## bare Cu2O(111), reaction WF6 → WF5* + F* (dissociative adsorption), 1.24 nm² surface cell
r2SCAN+rVV10 results
remark: other bonds change too; charges from the smooth valence density
Bader partial charge q of the Cu reaction center in the transition state: 0.63 e
Bader partial charge q of the O reaction center in the transition state: -1.08 e
Bader partial charge q of the W reaction center in the transition state: 3.27 e
Bader partial charge q of the F reaction center in the transition state: -0.69 e